formula, space group, system, method, arsenic heat of solution [eV], heat of solution of arsenic at its solubility limit [eV], change in supercell volume due to one As atom [Å³], heat of solution at saturation minus that from the element [eV]
tetragonal MnSi2, #139, dilute As impurity, DFT (r2SCAN), 1.26, 1.50, 5.8, 0.25